First-principles data

SiTi, (100) film, slab thickness of about 10 Å by PW91 => work function 2.98 eV